GGA-PBEsol gives Sr$_3$Mg$_2$Cu$_2$As$_4$ (No. 164) an enthalpy of formation of -0.87 eV atom⁻¹.